[r²SCAN] Y4IrAg3 (#123): Fermi-level DOS including spin-orbit effects = 0.67 per eV per atom
[r²SCAN] Ba2Au3In (Fmmm): Fermi-level DOS including spin-orbit effects = 0.64 per eV per atom